Calculated properties

AlY₂Si₂ [No. 71]; r2SCAN; ωp (E ∥ a): 3.6 eV; plasma frequency along the b axis: 5.1 eV; c-axis plasma frequency: 3.1 eV